Calculated properties

Formula  Space group  Theory  Lowest q = 0 optical phonon frequency ν_opt (minus sign if imaginary) [1/cm]
Cd2HgTe4Zn  P3m1, no. 156  DFT-LDA  19.83